We ran r2SCAN+rVV10 on a 6-atom Ni cluster on β-Si3N4(10-10) with 4.5 NH2 and 4.5 NH per nm² (lowest heaped or upright form) (remark: an atom lies within the surface) and found that its r_min(Ni-Ni) within the cluster is 2.22 Å, its distance to the nearest surface N atom is 1.96 Å, its Bader net charge on the supported cluster (positive = electron-deficient) is -0.13 e, its net spin magnetization of the cluster by Hirshfeld partitioning is 5.8 Bohr magnetons and its adhesion energy of the cluster to the support, without cluster relaxation energy (positive = attractive) is 4.04 eV.